DFT results

According to r²SCANh, Ga31BiAs8P24 (space group #160) has a formation energy of -0.48 eV/atom.